Simulation summary

hydroxylated (-111)-oriented monoclinic HfO2 surface with 2.3 × 10¹⁴ terminal and 2.3 × 10¹⁴ bridging OH per cm², band of the Hf-O stretch of OH bonded to Hf and Zn (one mode per cell) at the reacting site after the step O-H* + ZnEt2 → O-ZnEt* + C2H6, A_cell = 1.3 nm²
functional: r²SCAN+rVV10
remark: such values missed their lab check in r2SCAN+rVV10; the product may have lower forms
band position (harmonic approximation): 473 cm⁻¹

CdS:Cl (wurtzite, P6₃mc) with Cl replacing 2.78% of the S atoms (5.5×10²⁰ cm⁻³), periodic dopant array, charge state q = 0, cell fixed to the undoped r2SCAN+rVV10 lattice, no SOC
functional: LAK on r²SCAN geometries
remark: the same calculation in HSE06 missed its lab check
Burstein–Moss shift of the undoped host at the same electron concentration in the rigid-band approximation: 1.026 eV
optical mass for the same number of electrons added to the frozen bands of the undoped host: 0.382 m_0
unscreened free-carrier plasma energy from rigid filling of the undoped host's conduction bands to the same electron concentration: 1.41 eV

amorphous indium-gallium oxide (1:5 In:Ga), O atom (bonded to 1 In and 2 Ga at 1.85 to 2.25 Å), quenched structure 4, no defects
functional: LAK on r²SCAN geometries
remark: such values missed their lab check; a learned potential made the glass
¹⁷O QCC (C_Q): 3.51 MHz

TiB2 in P6/mmm, substitutional magnesium on the titanium site, chemical potentials bounded by the elemental phases or spontaneous vacancy formation, competing compounds not considered
functional: optB86b-vdW on r²SCAN geometries
remark: not checked against measurements; may not be converged with the cell's size
defect formation energy of dissolved Mg, Ti-rich chemical potentials, bulk Mg reference: 3.14 eV
defect formation energy of dissolved Mg, B-rich chemical potentials, bulk Mg reference: -0.15 eV

aqueous-phase reaction between SiF3(CH2CH3) and HF forming CH3(CH3) and SiF4, non-ionized species at 1 mol·L⁻¹ in pure water, solvent not modeled explicitly
functional: r²SCAN-D4/SMD//B3LYP-D4
remark: checked against only a few measurements; the continuum hydrates HF too weakly
free energy of reaction ΔGr (T = 25 °C): -109.9 kJ mol⁻¹

bare Ru(0001), band of the torsion of CH3 bonded to three Ru (2 modes per cell) at the reacting site before the step AlMe2* → AlMe* + Me* (earlier: AlMe3 monomer dissociates at its bond to Me), 1.0 nm² cell
functional: rev-vdW-DF2
remark: such values missed their lab check in r2SCAN+rVV10; one Me had left the Al atom beforehand, which the equation doesn't show; other bonds also changed, which the equation doesn't show
intensity-weighted mean harmonic frequency: 465 cm⁻¹

bare TiN(100) surface, adsorbed product of the step SiH3(NiPr2) → SiH3* + NiPr2*, adsorbate coverage of 0.86 per nm²
functional: r²SCAN on r²SCAN+rVV10 geometries
remark: the product may have lower forms
work function of the adsorbate-covered surface: 3.22 eV

amorphous In-Ga-Zn-O (In:Ga:Zn = 2:3:1), Ga atom (bonded to 4 O; 3.90 Å from the defect) at interstitial H (charge -1; as a hydroxyl; nearest metals Zn at 2.3 Å, Ga at 2.5 Å, In at 2.7 Å, In at 3.0 Å and Ga at 3.1 Å)
functional: DFT (r2SCAN)
remark: such values missed their lab check; a learned potential made the glass; it may ionize in a larger cell; metals trap two of the electrons, and in HSE06 such forms are almost never as stable as charge +1; includes a lasting rearrangement of the glass
quadrupole interaction constant C_Q of the ⁷¹Ga nucleus: -13.0 MHz
η (EFG): 0.37

amorphous In-Ga oxide (In:Ga = 1:2), Ga atom (bonded to 4 O; 3.32 Å from the defect) at interstitial H (charge +1; as a hydroxyl; nearest metals Ga at 2.3 Å, In at 2.7 Å, Ga at 3.1 Å, In at 3.3 Å and Ga at 3.3 Å)
functional: LAK on r²SCAN geometries
remark: such values missed their lab check; a learned potential made the glass
quadrupole interaction constant C_Q of the ⁷¹Ga nucleus: 19.6 MHz

amorphous indium-zinc oxide (1:3 In:Zn), Zn atom (bonded to 4 O; 3.66 Å from the defect) at an O vacancy (charge +2; the missing O was bonded to 1 In and 3 Zn; nearest metals Zn at 2.3 Å, Zn at 2.3 Å, Zn at 2.5 Å, In at 2.5 Å and Zn at 3.1 Å)
functional: DFT (r2SCAN)
remark: such values missed their lab check; a learned potential made the glass; includes a lasting rearrangement of the glass
zinc-67 quadrupolar coupling C_Q: 22.1 MHz
η (EFG): 0.77

beta-Ga2O3, defect pair of substitutional aluminum on the gallium site and substitutional zinc on the gallium site, charge +1, spin 1, on the Ga site with 4 O at a mean 1.84 Å and the Ga site with 6 O at a mean 2.00 Å, about C1 symmetry, nucleus: O with 1 Ga at 1.92 Å, 1 Al at 1.97 Å and 1 Zn at 2.02 Å, with the most spin
functional: r²SCAN on HSE06 geometries
remark: in a test radical the isotropic part was over 25% off the all-electron value
a_iso(¹⁷O): -47.3 MHz
¹⁷O anisotropic hfi parameter (A∥ − a)/2: -49.4 MHz

(101) surface of α-cristobalite SiO2 with 4.9 Q³ silanols/nm², band of the symmetric C-H stretch of CH3 bonded to Si (3 modes per cell) at the reacting site before the step O-SiMe3* + SiCl4 → O-SiCl3* + SiMe3Cl (earlier: SiMe3(NMe2) binds at O-H and loses NMe2 as HNMe2), A_cell = 1.6 nm²
functional: DFT (PBEsol)
bond length averaged over the stretching bonds: 1.104 Å

Langmuir–Hinshelwood step Mo(CH2CHCHCH2)3* + O* → Mo(CH2CHCHCH2)2(CH2CHCCH2)* + OH* on the (110) surface of Mo precovered with 9.1 O per nm², lateral cell area: 1.75 nm²
functional: rev-vdW-DF2
remark: this method missed its lab check on clean surfaces' barriers; the clean surface's cell may differ in width
TS energy shift, covered minus clean surface, gas-referenced: 3.55 eV

Nb(CH3)3Cl2* scission to Nb(CH2)(CH3)2Cl2* + H* on Si-terminated NbSi2 (10-12) precovered by 9.8 H nm⁻², lateral cell area: 1.53 nm²
functional: RPBE//rev-vdW-DF2
remark: the surface itself rearranges; the layer rearranges into a higher form than its reference, and a lower one may exist
TS energy vs. gas-phase reactant: 1.75 eV
TS energy shift, covered minus clean surface, gas-referenced: 0.83 eV

ferroelectric LiTaO3 in R3c, Nb on Li's site
functional: hybrid DFT (HSE06)
remark: less sure for a partly filled d or f shell; a charge may not be stable; the host's gap is unsure
ε(3+/2+) − Ev: 4.27 eV
Ec − ε(3+/2+): 1.15 eV
ε(2+/+) − Ev: 4.43 eV
Ec − ε(2+/+): 0.99 eV
ε(+/0) − Ev: 4.59 eV
Ec − ε(+/0): 0.84 eV

hexagonal BN, defect pair of a boron-on-nitrogen antisite defect and substitutional beryllium on the boron site, at the measured lattice, charge 0, spin 1/2, about Cs symmetry, nucleus: Be with 3 N at 1.59 to 1.92 Å, part of the defect, 2.15 Å from the atom with the most spin
functional: r²SCAN on HSE06 geometries
remark: the sign means little, as η is near 1
CQ(⁹Be): -1.81 MHz